DFT results

PET-OMat-S (machine-learned potential) gives Sc2LiAgSe4 in Ima2 a polycrystalline transverse sound velocity of 2.281 km/s and a Debye characteristic temperature from elastic data of 272.0 K.